First-principles data

## (2×1) Ge(100) with Cl on every dimer atom, one each, etch step Br(g) → Br (on the site's own Ge), with none of the surface's bonds parted (the first reaction of Br• near the Ge-Ge dimer bond of (*Ge)2(*GeCl)GeCl), lateral cell area of 1.28 nm²
r²SCAN+rVV10 results
remark: its electronic state is in doubt
length of the new Ge-Br bond in the product: 2.40 Å

## NaCl-type CaO with 1 Be substituted for Ca per 16 formula units, R3m, cell relaxed at zero pressure, pseudocubic frame with a ≤ b ≤ c
DFT-LDA results
remark: the same calculation in PBEsol on the r2SCAN+rVV10 structure missed its lab check
optical permittivity along a: 3.82
optical permittivity along b: 3.82
optical permittivity along c: 3.82

## α-Al2O3 in R-3c, Hf-vacancy pair (Hf_Al–Vac_O), charge +1, atom: Al with 5 O at 1.84 to 1.99 Å, 1.9 Å from the defect
PBEsol ΔSCF on r²SCAN geometries results
remark: such values missed their lab check, which had only other elements
core-level Al 2p binding-energy shift (relative to the perfect crystal): -0.21 eV

## Mo in Im-3m, substitutional Mn-Mn pair on Mo sites, 108 sites, pair separation 4.48 Å, site-to-site distance 4.46 Å, 2 host atoms adjacent to both, ferromagnetic (parallel) spins
RPBE on rescaled r²SCAN geometries results
remark: the same calculation in r2SCAN missed its lab check on indium's pairs in Cu and Ag; the functionals find different magnetic states
binding energy (positive if they attract): -0.015 eV